DFT results

PBEsol+D3 run on TlGaSeTe (P-6m2), biaxial ε_∥ = -1.5%, (0001) plane finished: calculated energy gap = 0.0 eV
rev-vdW-DF2 run on Ba2CdSeO6 (Fm-3m) finished: G_VRH = 64.47 GPa, Young's modulus E in the Hill approximation = 164.4 GPa, elastic stiffness coefficient c11 = 207.3 GPa, elastic stiffness coefficient c12 = 78.96 GPa, elastic stiffness coefficient c44 = 64.67 GPa, Poisson's ratio (Voigt–Reuss–Hill average) = 0.275